According to DFT (PBEsol), Ni7Ge (Fm-3m) has a mean spin polarisation of a current that phonons alone scatter of 63 %, a largest spin polarisation along any direction of a current that phonons alone scatter of 63 %, a size of the mean spin polarisation of a current that phonons alone scatter of 63 % and a phonon-limited resistivity at 300 K along the best direction of 9.25 μΩ cm.

At the DFT (PBEsol) level, D03 Fe3Ge shows a mean spin polarisation of a current that phonons alone scatter of 60 %, a largest spin polarisation along any direction of a current that phonons alone scatter of 60 %, a size of the mean spin polarisation of a current that phonons alone scatter of 60 % and a phonon-limited resistivity at 300 K along the best direction of 11.14 μΩ cm.